First-principles data

| formula | space group | case | functional | magnetic moment on the S atom [Bohr magnetons] |
|---|---|---|---|---|
| Ni | Fm-3m | S atom adsorption on the (111) surface, S in a mid-terrace hcp site on unreconstructed vicinal (332), coordinated to 3 terrace Ni, close-packed B-type steps (triangular microfacet), terrace width 11.3 Å, one S per 7.3 Å of step | r²SCAN+rVV10 on rescaled PBEsol geometries | 0.1 |